bixbyite In2O3 (Ia-3), Hf on In's site next to Zn on In's site, charge +1, spin 1/2, on the In site with 6 O at a mean 2.19 Å and the In site with 6 O at a mean 2.19 Å, about C1 symmetry, nucleus: In with 6 O at 2.16 to 2.24 Å, 2.24 Å from the atom with the most spin / HSE06 (remark: a lower, rearranged state exists; the isotropic part lacks core polarization) / principal ¹¹⁵In hyperfine value (smallest in size) -71.2 MHz / principal ¹¹⁵In hyperfine value (middle in size) -72.4 MHz / principal ¹¹⁵In hyperfine value (largest in size) -74.6 MHz
hexagonal gallium mononitride, Ca–Fe defect pair (Ca(Ga)–Fe(Ga)), lowest-energy configuration for each charge state / HSEsol (remark: not checked against measurements) / lowest principal value of the elastic dipole (positive if it expands the crystal) (charge 0) 9.1 eV / middle principal value of the elastic dipole (positive if it expands the crystal) (charge 0) 14.6 eV / highest principal value of the elastic dipole (positive if it expands the crystal) (charge 0) 15.2 eV